DFT results

Formula, Symmetry, Method, Result
Cs3UF6, C2/m, r²SCAN+U, spontaneous magnetization 0.14 T
Pu2BrF4, R-3m, r²SCAN+U, spontaneous magnetization 1.05 T; spin polarization ratio at the Fermi level 100 %